First-principles data

A nitrogen-on-oxygen substitution neighboring a nitrogen-on-oxygen substitution in sapphire (aluminum oxide) (charge -1, spin 1/2, about C1 symmetry, nucleus: Al with 5 O at 1.87 to 2.01 Å and 1 N at 1.98 Å, 1.98 Å from the atom with the most spin) was studied in DD-PBE0 on HSE06 geometries (remark: the isotropic part lacks core polarization), where its isotropic ²⁷Al hyperfine coupling a equals 3.06 MHz and its axial ²⁷Al hyperfine coupling b (A∥ = a + 2b) equals 2.64 MHz.

Interstitial H next to interstitial N in wurtzite AlN (P63mc) (charge +1, spin 1/2, about C1 symmetry, nucleus: Al with 4 N at 1.83 to 1.90 Å, 2.66 Å from the atom with the most spin) was studied in PBEsol on HSE06 geometries (remark: the isotropic part lacks core polarization), where its isotropic ²⁷Al hyperfine coupling a equals 39.3 MHz and its axial ²⁷Al hyperfine coupling b (A∥ = a + 2b) equals 5.86 MHz.